Calculated properties

Q: What does PBEsol give for tetragonal Fr2CsH3 (I4/mmm, No. 139)?
A: The εs is 11.3.

Task: estimate the r2SCAN result for Mg2Si2P2SbAs (P1) (remark: doubtful).
Answer: εs 11.3

Q: What does PBEsol give for Zn3MoN4 (Pmn21) (-2% biaxial strain in the (001) plane)?
A: The εs is 14.1.

Q: What does r2SCAN give for rhombohedral CdGa4P4Se (R3m, No. 160) (+0.5% strain applied along the [0001] axis)?
A: The εs is 11.6.

Q: What does r2SCAN give for orthorhombic ZrMo2O8 (-1% strain applied along the [010] axis)?
A: The εs is 11.9.

Q: What does PBEsol give for triclinic ZnScInSSe3 (P1, No. 1)?
A: The εs is 10.6.

Q: What does r2SCAN give for Na2La4Ta2S11O (P1) (at 4.5 GPa)?
A: The εs is 24.1.

Q: What does PBEsol give for LiHfNO (P-6m2)?
A: The εs is 17.4.

Task: estimate the r2SCAN result for Ruddlesden-Popper Ba2ZrO4 (I4/mmm, No. 139).
Answer: εs 35.5

Task: estimate the PBEsol result for orthorhombic FrAuS (Cmcm, No. 63).
Answer: εs 9.6

Task: estimate the r2SCAN result for Si3Ge3N8 (Cc).
Answer: εs 8.3

Q: What does r2SCAN give for rhombohedral Mg2AlBiO6 (R3, No. 146)?
A: The εs is 10.8.

Q: What does PBEsol give for CaSiF6 (R-3)?
A: The εs is 4.7.

Q: What does PBEsol give for tetragonal Na2Mg2PAs (P4mm, No. 99) (remark: doubtful)?
A: The εs is 17.7.

Q: What does PBEsol give for Sr2MgTe3 (P-3m1)?
A: The εs is 14.4.

Q: What does PBEsol give for hexagonal BaCa3Se4 (P6_3/mmc, No. 194)?
A: The εs is 12.1.